formula & system & method & remark & result \\
\hline
interstitial hydrogen in amorphous indium gallium zinc oxide (In:Ga:Zn = 3:1:1) & structure 8, 168 atoms per cell, E$_F$ = E$_C$, μ = ½E(H$_2$) & HISS & a learned potential made the glass; the activation energy is too high, to judge by measurements; the highest saddle's energy is only estimated & lowest formation energy plus long-range migration barrier (charge +1) 0.44 eV \\
interstitial H in non-crystalline In$_2$O$_3$ & structure 2, 180 atoms per cell, E$_F$ = E$_C$, μ = ½E(H$_2$) & HISS & a learned potential made the glass; the activation energy is too high, to judge by measurements & lowest formation energy plus long-range migration barrier (charge +1) 0.01 eV \\
an O vacancy in amorphous In-Zn oxide (In:Zn = 1:3) & 153-atom sample no. 5, Fermi level at the conduction band minimum, against ½O2 & DD-PBE0 & a learned potential made the glass; not checked against measurements & lowest formation energy plus long-range migration barrier (charge +2) 3.93 eV \\
an O vacancy in amorphous In-Ga oxide (In:Ga = 1:5) & mean over samples, Fermi level at the conduction band minimum, against ½O2 & HISS & a learned potential made the glass; not checked against measurements & lowest formation energy plus long-range migration barrier (charge +2) 5.42 eV \\
V_O in a-Ga-Zn-O (Ga:Zn = 5:1) & structure 3, 174 atoms per cell, E$_F$ = E$_C$, μ = ½E(O$_2$) & DD-PBE0 & a learned potential made the glass; not checked against measurements; corrected for the glass's own relaxation & lowest formation energy plus long-range migration barrier (charge +2) 5.89 eV \\
missing oxygen atom in amorphous In-Ga-Zn oxide with In, Ga and Zn in the atomic ratio 1:3:2 & structure 5, 168 atoms per cell, E$_F$ = E$_C$, μ = ½E(O$_2$) & HSE06 (relaxed in HSE06) & a learned potential made the glass; not checked against measurements & lowest formation energy plus long-range migration barrier (charge +2) 4.56 eV \\
an O vacancy in amorphous In-Ga-Zn oxide (In:Ga:Zn = 3:1:2) & 168-atom sample no. 5, Fermi level at the conduction band minimum, against ½O2 & r2SCAN & a learned potential made the glass; not checked against measurements & lowest formation energy plus long-range migration barrier (charge +2) 2.75 eV \\
interstitial H in amorphous In-Ga-Zn oxide (In:Ga:Zn = 5:1:3) & 168-atom sample no. 3, Fermi level at the conduction band minimum, against ½H2 & r2SCAN & a learned potential made the glass; the activation energy is too high, to judge by measurements & lowest formation energy plus long-range migration barrier (charge +1) -0.19 eV \\